Fe (space group Im3̄m), pure shear stress on the (001) plane in the [100] direction by PBEsol -> distance between the Fe-Fe neighbours that the load stretches most (at 17.5% shear strain) 2.583 Å, distance between the Fe-Fe neighbours that the load stretches most (at 18.4% shear strain) 2.593 Å, distance between the Fe-Fe neighbours that the load stretches most (at 18.8% shear strain) 2.598 Å, distance between the Fe-Fe neighbours that the load stretches most (at 19.2% shear strain) 2.603 Å